Computed values

1. fluorine on the Si(111) surface strained by +1.2%: DFT (PBEsol) (remark: counted from the hydrogen-terminated face) change in surface stress -0.354 N/m
2. arsenic on the Ge(111) surface strained by +2.5%: LDA (remark: counted from the hydrogen-terminated face) change in surface stress 1.92 N/m